DFT results

r²SCAN+rVV10 predicts that MoCl5 adsorbed on a full inhibitor layer of (dimethylamino)trimethylsilane (bound by SiMe3(NMe2) + H* → SiC3H9* + C2H7N; 0.7 per nm²) on methylated a-SiO2 (SiOCH model) with 2.8 Si-CH3 and 1.4 OH per nm² (simulation cell cross-section 1.45 nm²) (remark: one patch of a glass that a learned potential made; the slab may have a lower form) has a nearest-neighbor distance from the molecule's Cl to surface H of 2.75 Å, a vertical distance of the precursor's Mo above the undisturbed layer's highest heavy atom of -0.6 Å and an adsorbate net charge from Bader analysis of 0.00 e.
r²SCAN+rVV10 predicts that the reaction SiMe2(nBu)(NMe2) → SiMe2(nBu)* + NMe2* (SiMe2(nBu)(NMe2) = butyl(dimethylamino)dimethylsilane) on OH-terminated amorphous HfO2 (6.7 OH nm⁻²) (simulation cell cross-section 1.19 nm²) (remark: one patch of a glass that a learned potential made) has a Bader net atomic charge of the reacting Hf at the saddle point of 2.72 e, a Bader net atomic charge of the reacting O at the saddle point of -1.43 e, a Bader net atomic charge of the reacting Si at the saddle point of 2.97 e and a Bader net atomic charge of the reacting N at the saddle point of -1.21 e.